Simulation summary

We ran DFT (r2SCAN) on S on Sb's site in zinc-blende GaSb (space group F-43m) (charge +1) and found that its S–Ga interatomic distance (4 closest Ga neighbours) is 2.55 angstrom and its S–Ga bond-stretching stiffness for each of the 4 Ga atoms closest to S is 1.3 eV/Å².